Q: What does r²SCAN+U shifted to the HSE06 gap give for TlCrMo2O8 (P-3m1)?
A: The zero-frequency electronic refractive index is 2.00, the high-frequency dielectric constant is 4.00, the RI at 589 nm is 2.06, the optical anisotropy Δn in the long-wavelength limit is 0.001, the birefringence at a wavelength of 589 nm is 0.010 and the reciprocal dispersive power is 24.

Q: What does r²SCAN shifted to the HSE06 gap give for K5Eu2Si4O13F (P21/m)?
A: The zero-frequency electronic refractive index is 1.58, the high-frequency dielectric constant is 2.51, the RI at 589 nm is 1.60, the optical anisotropy Δn in the long-wavelength limit is 0.039, the birefringence at a wavelength of 589 nm is 0.046 and the reciprocal dispersive power is 44.

Task: estimate the r²SCAN+rVV10 shifted to the HSE06 gap result for KNaPt(CN)4·3H2O (Cc, #9).
Answer: zero-frequency electronic refractive index 1.87, high-frequency dielectric constant 3.50, optical anisotropy Δn in the long-wavelength limit 0.301, birefringence at a wavelength of 589 nm 0.269, threshold energy for direct absorption of 1 per micrometer 1.87 eV and calculated onset–gap separation (E_onset − E_gap) 0.01 eV

Task: estimate the r²SCAN shifted to the HSE06 gap result for Li2ZnHfO4 (I-4m2, #119).
Answer: zero-frequency electronic refractive index 1.93, high-frequency dielectric constant 3.74, RI at 589 nm 1.96, optical anisotropy Δn in the long-wavelength limit 0.034, birefringence at a wavelength of 589 nm 0.035 and reciprocal dispersive power 45

Task: estimate the r²SCAN shifted to the HSE06 gap result for Li2PtPoO6 (Pnn2, #34).
Answer: zero-frequency electronic refractive index 2.53, high-frequency dielectric constant 6.42, RI at 589 nm 3.10, optical anisotropy Δn in the long-wavelength limit 0.489, birefringence at a wavelength of 589 nm 0.937 and threshold energy for direct absorption of 1 per micrometer 1.90 eV

Q: What does r²SCAN shifted to the HSE06 gap give for sillimanite (Al2SiO5) (Pnma)?
A: The zero-frequency electronic refractive index is 1.62, the high-frequency dielectric constant is 2.63, the RI at 589 nm is 1.63, the optical anisotropy Δn in the long-wavelength limit is 0.017, the birefringence at a wavelength of 589 nm is 0.017 and the reciprocal dispersive power is 85.
Measurements on it find a refractive index of 1.65 (sillimanite, average over directions) and a size of the birefringence of 0.021 (sillimanite, single crystal, at 589 nm, maximum birefringence).

Q: What does r²SCAN+U shifted to the HSE06 gap give for MnO(SO4) (Pnma, #62)?
A: The zero-frequency electronic refractive index is 2.22, the high-frequency dielectric constant is 4.91, the RI at 589 nm is 2.57, the optical anisotropy Δn in the long-wavelength limit is 0.468, the birefringence at a wavelength of 589 nm is 0.598 and the threshold energy for direct absorption of 1 per micrometer is 2.08 eV.

Q: What does r²SCAN+rVV10 shifted to the HSE06 gap give for KLiAg2Cl4 (I222, #23)?
A: The zero-frequency electronic refractive index is 1.83, the high-frequency dielectric constant is 3.34, the RI at 589 nm is 1.87, the optical anisotropy Δn in the long-wavelength limit is 0.093, the birefringence at a wavelength of 589 nm is 0.102 and the reciprocal dispersive power is 26.

Task: estimate the r²SCAN shifted to the HSE06 gap result for LiGaSi2O6 clinopyroxene (C2/c, #15).
Answer: zero-frequency electronic refractive index 1.67, high-frequency dielectric constant 2.78, RI at 589 nm 1.68, optical anisotropy Δn in the long-wavelength limit 0.010, birefringence at a wavelength of 589 nm 0.010 and reciprocal dispersive power 76

Task: estimate the r²SCAN shifted to the HSE06 gap result for SrAlVO5 (C2/c, #15).
Answer: zero-frequency electronic refractive index 1.98, high-frequency dielectric constant 3.90, RI at 589 nm 2.03, optical anisotropy Δn in the long-wavelength limit 0.112, birefringence at a wavelength of 589 nm 0.128 and reciprocal dispersive power 25

Q: What does r²SCAN+rVV10 shifted to the HSE06 gap give for BaSn2O3 (C2/m, #12)?
A: The zero-frequency electronic refractive index is 2.52, the high-frequency dielectric constant is 6.33, the RI at 589 nm is 2.93, the optical anisotropy Δn in the long-wavelength limit is 0.343, the birefringence at a wavelength of 589 nm is 0.825 and the threshold energy for direct absorption of 1 per micrometer is 1.58 eV.

Task: estimate the r²SCAN+U shifted to the HSE06 gap result for CaFe5O7 (Cmcm).
Answer: zero-frequency electronic refractive index 2.34, high-frequency dielectric constant 5.48, RI at 589 nm 2.16, optical anisotropy Δn in the long-wavelength limit 0.206, birefringence at a wavelength of 589 nm 0.217 and threshold energy for direct absorption of 1 per micrometer 1.72 eV

Q: What does r²SCAN shifted to the HSE06 gap give for BaSnO3 (C2/c)?
A: The zero-frequency electronic refractive index is 1.88, the high-frequency dielectric constant is 3.52, the RI at 589 nm is 1.91, the optical anisotropy Δn in the long-wavelength limit is 0.042, the birefringence at a wavelength of 589 nm is 0.045 and the reciprocal dispersive power is 36.
As measured, BaSnO3 (Pm-3m) has a refractive index of 2.07 (single crystal, at 800 nm, melt-grown, ellipsometry) and an electronic permittivity of 3.39 (single crystal, 298 K, melt-grown, ellipsometry).

Task: estimate the r²SCAN+rVV10 shifted to the HSE06 gap result for AgSc5Te8 (F-43m, #216).
Answer: zero-frequency electronic refractive index 2.99, high-frequency dielectric constant 8.92, RI at 589 nm 3.93, threshold energy for direct absorption of 1 per micrometer 2.03 eV, calculated onset–gap separation (E_onset − E_gap) 0.62 eV and threshold energy for direct absorption of 10 per micrometer 2.24 eV

Q: What does r²SCAN+rVV10 shifted to the HSE06 gap give for CdBr (C2/m, #12)?
A: The zero-frequency electronic refractive index is 2.27, the high-frequency dielectric constant is 5.17, the RI at 589 nm is 2.44, the optical anisotropy Δn in the long-wavelength limit is 0.277, the birefringence at a wavelength of 589 nm is 0.406 and the reciprocal dispersive power is 8.9.

Q: What does r²SCAN shifted to the HSE06 gap give for Ga-1212 Sr2EuCu2GaO7?
A: The zero-frequency electronic refractive index is 2.22, the high-frequency dielectric constant is 4.93, the RI at 589 nm is 2.45, the optical anisotropy Δn in the long-wavelength limit is 0.394, the birefringence at a wavelength of 589 nm is 0.614 and the threshold energy for direct absorption of 1 per micrometer is 2.61 eV.

Task: estimate the r²SCAN+rVV10 shifted to the HSE06 gap result for C13H17ClN2O3S (P-1, #2).
Answer: zero-frequency electronic refractive index 1.81, high-frequency dielectric constant 3.26, RI at 589 nm 1.88, optical anisotropy Δn in the long-wavelength limit 0.357, birefringence at a wavelength of 589 nm 0.453 and reciprocal dispersive power 13

Task: estimate the r²SCAN shifted to the HSE06 gap result for SrGaSbO (P63mc, #186).
Answer: zero-frequency electronic refractive index 2.80, high-frequency dielectric constant 7.86, RI at 589 nm 3.59, optical anisotropy Δn in the long-wavelength limit 0.615, birefringence at a wavelength of 589 nm 1.506 and threshold energy for direct absorption of 1 per micrometer 2.06 eV

Task: estimate the r²SCAN+rVV10 shifted to the HSE06 gap result for LiTl3Pu2S6 (C2/m, #12).
Answer: zero-frequency electronic refractive index 2.85, high-frequency dielectric constant 8.10, RI at 589 nm 3.29, optical anisotropy Δn in the long-wavelength limit 0.147, birefringence at a wavelength of 589 nm 0.357 and threshold energy for direct absorption of 1 per micrometer 1.55 eV

Task: estimate the r²SCAN+rVV10 shifted to the HSE06 gap result for Rb3Sr2NpS6 (C2/m, #12).
Answer: zero-frequency electronic refractive index 2.10, high-frequency dielectric constant 4.42, RI at 589 nm 2.26, optical anisotropy Δn in the long-wavelength limit 0.077, birefringence at a wavelength of 589 nm 0.137 and threshold energy for direct absorption of 1 per micrometer 2.59 eV

Task: estimate the r²SCAN+U shifted to the HSE06 gap result for CaMn3O5 (P21/m, #11).
Answer: zero-frequency electronic refractive index 3.71, high-frequency dielectric constant 13.8, RI at 589 nm 1.98, optical anisotropy Δn in the long-wavelength limit 2.572, birefringence at a wavelength of 589 nm 1.396 and threshold energy for direct absorption of 1 per micrometer 0.63 eV

Task: estimate the r²SCAN+rVV10 shifted to the HSE06 gap result for C16H22O2 (P-1).
Answer: zero-frequency electronic refractive index 1.68, high-frequency dielectric constant 2.84, RI at 589 nm 1.71, optical anisotropy Δn in the long-wavelength limit 0.086, birefringence at a wavelength of 589 nm 0.099 and reciprocal dispersive power 32

Q: What does r²SCAN+U shifted to the HSE06 gap give for Mg2CoF6 (R3, #146)?
A: The zero-frequency electronic refractive index is 1.41, the high-frequency dielectric constant is 1.99, the RI at 589 nm is 1.42, the optical anisotropy Δn in the long-wavelength limit is 0.011, the birefringence at a wavelength of 589 nm is 0.012 and the reciprocal dispersive power is 95.

Q: What does r²SCAN+rVV10 shifted to the HSE06 gap give for KTlPdBr6 (C2, #5)?
A: The zero-frequency electronic refractive index is 2.09, the high-frequency dielectric constant is 4.36, the RI at 589 nm is 2.29, the optical anisotropy Δn in the long-wavelength limit is 0.296, the birefringence at a wavelength of 589 nm is 0.394 and the threshold energy for direct absorption of 1 per micrometer is 2.31 eV.